Simulation summary

SnTe2 in Fd-3m by DFT-PBEsol => DOS within ~0.4 eV of EF 0.651 states/eV per atom
cubic RbPbI3 in Pm-3m by DFT-PBE => C44 2.95 GPa, Poisson's ratio νH in the Hill approximation 0.318, polycrystalline longitudinal sound velocity 2.318 km/s, transverse acoustic velocity vT in polycrystalline form 1.199 km/s, Debye temperature from elastic wave velocities 106.9 K